DFT results

Calculations on CaPo [Fm-3m] with r²SCAN+rVV10 yield a volume of 34 Å³/atom.
Calculations on Zr3C2Cl2 [P-3m1, #164] with DFT (r2SCAN) yield a net magnetic moment of 0.0 μB/atom.
With r²SCAN+rVV10, we obtain for Sc2ZnAl [Fm-3m] a bulk modulus of 84 GPa.
Calculations on Nb2BC [Cmcm, #63] with DFT (r2SCAN) yield a volume of 12 Å³/atom.
Calculations on PrNi4B [P6/mmm, #191] with DFT (r2SCAN) (remark: 4f moments left out) yield a net magnetic moment of 0.0 μB/atom. In the lab, it shows a saturation moment per atom of 0.3 μB.
Calculations on Ca5Zr2Sb4 [P-4m2, #115] with DFT (r2SCAN) yield a net magnetic moment of 0.0 μB/atom.
With r²SCAN+rVV10, we obtain for the (11-21) face of ordered Ga0.25Al0.75As [P63mc, #186] (remark: may be polar) a surface energy of 1.1 J/m2.
Calculations on GaCrF6 [P312, #149] with r²SCAN+U (remark: the magnetic order is undecided) yield a net magnetic moment of 0.4 μB/atom.
Calculations on K2ZnTe2 [Ibam, #72] with r²SCAN+rVV10 yield a bulk modulus of 21 GPa.
Calculations on LiAlC [F-43m, #216] with DFT (r2SCAN) yield a net magnetic moment of 0.0 μB/atom.
Calculations on CaNi2PdO6 [Cmmm, #65] with r²SCAN+U yield a net magnetic moment of 0.0 μB/atom.
Calculations on Mg4RhZn [I422, #97] with r²SCAN-L yield a net magnetic moment of 0.0 μB/atom.
With hybrid DFT (HSE06), we obtain for Be2NiSiSe4 [I-4] a calculated least direct gap of 1.16 eV.
Calculations on Si3PON5 [Pc, #7] with DFT (r2SCAN) yield a calculated band gap of 5.2 eV.
Calculations on Al2SnO5 [C2/c, #15] (temperature: 300, grain: 20) with DFT (r2SCAN) yield a lattice thermal conductivity in its best direction at 300 K by the Boltzmann equation in r2SCAN of 14.30 W/(m K), a mean lattice thermal conductivity with one isotope of each element at 300 K by the Boltzmann equation in r2SCAN of 13.10 W/(m K), a share of the heat-carrying phonons' scattering that is by four-phonon collisions at 300 K by the Boltzmann equation in r2SCAN of 3.1 %, a free path beyond which half of the heat is carried at 300 K by the Boltzmann equation in r2SCAN of 50.5 nm, a lattice thermal conductivity along a at 300 K by the Boltzmann equation in r2SCAN of 12.06 W/(m K) and a lattice thermal conductivity along b at 300 K by the Boltzmann equation in r2SCAN of 12.31 W/(m K).
With r²SCAN+rVV10, we obtain for Ba2SnO2S2 [I4/mmm, #139] a density of 5.60 g/cm³, an energy above competing phases of 17 meV/atom and a cohesive energy of 5.06 eV/atom.